We ran r2SCAN+U+rVV10 on FeSbO2Cl (P1) and found that its computed band gap is 2.7 eV.